Simulation summary

## hexagonal Al2BaO4 (P6_322), electrons
HSE06 + spin-orbit coupling results
largest ratio of power factor to scattering time at 300 K: 2.7 ×10¹⁰ W/(m K² s)
largest ratio of power factor to scattering time at 600 K: 7.7 ×10¹⁰ W/(m K² s)
largest ratio of power factor to scattering time at 900 K: 14 ×10¹⁰ W/(m K² s)

## monoclinic AuBaSe3 (P2_1/m), holes
HSE06 + spin-orbit coupling results
largest ratio of power factor to scattering time at 300 K: 0.11 ×10¹⁰ W/(m K² s)

## tetragonal C16H24AgKN4O12 (I4/m), electrons
r²SCAN + spin-orbit coupling results
remark: The electrons are so heavy that they may hop rather than move in bands, which the calculation assumes
largest ratio of power factor to scattering time at 300 K: 0.059 ×10¹⁰ W/(m K² s)
largest ratio of power factor to scattering time at 600 K: 0.030 ×10¹⁰ W/(m K² s)
largest ratio of power factor to scattering time at 900 K: 0.020 ×10¹⁰ W/(m K² s)

## Zr2Pd2AlBi (I-42d), holes
r²SCAN + spin-orbit coupling results
remark: The undoped crystal's own electrons and holes change the coefficient by 10 μV/K or more up to 10¹⁹ per cm³ at 600 K and up to 10²⁰ at 900 K, and the second set's often at heavier doping and lower temperature too. Those values, of which some even have their sign reversed, hang on the gap, and on giving electrons and holes the same relaxation time. HSE06 gives these bands a gap of 0.68 eV
largest ratio of power factor to scattering time at 300 K: 17 ×10¹⁰ W/(m K² s)
largest ratio of power factor to scattering time at 600 K: 36 ×10¹⁰ W/(m K² s)
largest ratio of power factor to scattering time at 900 K: 43 ×10¹⁰ W/(m K² s)